{"compound": "P-3m1 Pr2O3(0001)/Cmm2 V2MoO8(100)", "method": "r2SCAN+rVV10", "work of separation (WoS) [J/m^2]": 1.17, "shortest distance across the interface [Å]": 1.75, "interface dipole potential step ΔV [eV]": -0.84}
{"compound": "R-3m BaTiF6(11-20)/R-3m Bi2Se3(0001)", "method": "r2SCAN+rVV10", "work of separation (WoS) [J/m^2]": 0.19, "shortest distance across the interface [Å]": 2.91, "interface dipole potential step ΔV [eV]": 0.13}
{"compound": "Ni(111)/Al-ended Nb2AlC(0001) interface", "method": "r2SCAN+rVV10", "metal–substrate distance [Å]": 2.02}
{"compound": "2D heterostructure HfSSe/MoS2", "method": "r2SCAN+rVV10", "interlayer binding energy [meV/Å²]": 15.77, "d_int [Å]": 3.421, "potential step due to the interface dipole [eV]": 0.002}
{"compound": "Pm-3m PrCd(100)/P63/m Si3N4(10-10)", "method": "r2SCAN+rVV10", "remark": "this method failed a lab check: work of separation", "work of separation (WoS) [J/m^2]": 3.01}
{"compound": "substitutional Se at the Al(001)/Si(001) interface, on the Si site", "system": "impurity sheet density 1.69×10¹⁴ cm⁻²", "method": "r2SCAN", "remark": "an idealized interface; this method failed its lab check", "electron SBH [eV]": 0.27, "valence-band Schottky barrier [eV]": 0.51}
{"compound": "Er3Si5 on Si(111), with segregated Ca", "method": "r2SCAN", "γ_int [J/m^2]": -0.17}
{"compound": "YPd3 deposited on N-terminated diamond(110)", "method": "r2SCAN", "γ_int [J/m^2]": 5.18}